Computed values

compound  space group  case  functional  remark  result
Sm3WO6Cl3  P6_3/m, no. 176  -  PBE0  4f levels left out  calculated bandgap energy 5.17 eV
Li3Zn  I4/mmm  -  r2SCAN+rVV10  -  ΔEf -0.06 eV per atom
Ho2Pt  Pnma, no. 62  -  linear response in r2SCAN  -  dimensionless e-ph coupling constant 0.49
TbMn2Ge2  I4/mmm  -  Meep, on r2SCAN  -  extinction ratio of the wire grid at 365 nm 33.6 dB; wire-grid polarizer transmittance at 365 nm 64 %
AgZnInSe3(001) slab  Cm, no. 8  -  r2SCAN+rVV10  -  E_surf 0.52 J m-2
Na3Sn4S8  P2/m  -  r2SCAN+rVV10  -  crystallographic density Dx 3.84 g cm⁻³; energy above the convex hull of competing phases 69 meV per atom; crystal binding energy relative to isolated atoms 3.56 eV per atom; DOS(EF) 0.18 per eV per atom
Ba4Bi2O  I4mm  -  HSE06  -  calculated Eg (direct) 1.10 eV; calculated band gap including spin-orbit coupling 0.52 eV; crystallographic density Dx 6.19 g cm⁻³; energy above the convex hull of competing phases -66 meV per atom
Li4Sn5O12  C2/c, no. 15  -  r2SCAN+U  -  ΔEf -2.03 eV per atom
MgAl2SiN4  Pmn2_1, no. 31  -  rev-vdW-DF2  -  atomic volume 10.7 A^3/atom
CuV2Te4  Pm  -  r2SCAN, from the optical spectrum  -  intraband plasma frequency 2.19 eV
BaMg2O3  Immm, no. 71  temperature: 300  HSE06  -  lattice thermal conductivity along the most conductive direction at room temperature from the Boltzmann transport equation with HSE06 10.42 W/mK; isotopically pure mean κL at room temperature (HSE06, BTE) 9.12 W/mK; proportion of heat-carrying phonon scattering due to 4-phonon interactions at room temperature (Peierls-Boltzmann equation, HSE06 hybrid functional) 8.2 %; phonon mean-free-path at a normalised accumulated thermal conductivity of 0.5 at room temperature (Peierls–Boltzmann equation, HSE06) 9.6 nm; κ_lat (a axis, 300 K, HSE06 BTE) 9.02 W/mK; phononic thermal conductivity κph parallel to the crystallographic b axis at room temperature from the BTE at the HSE06 level 10.42 W/mK
Mg2ZnO3  P-3m1, no. 164  -  Boltzmann equation in r2SCAN  -  Wigner coherence term as a fraction of the total lattice thermal conductivity at room temperature (r2SCAN, Boltzmann transport) 3.94 %; ratio of maximum to minimum directional lattice thermal conductivity at room temperature from the Boltzmann transport equation with the r2SCAN functional 1.58; minimum principal component of κph(300 K) from the BTE at the r²SCAN level 9.06 W/mK; mean relative phonon linewidth at room temperature (BTE, r2SCAN) 1.92 %; lattice thermal conductivity (κxx + κyy + κzz)/3 at room temperature (r2SCAN, BTE) 12.58 W/mK; mean phonon thermal conductivity κph at room temperature and 20 nm grain size calculated with the r2SCAN functional 6.46 W/mK